Calculated properties

* AgCu$_{5}$Cl$_{12}$ in P-1: r²SCAN+U+rVV10 ⟨μ$_{spin}$(Ag)⟩ including induced moments 1 Bohr magnetons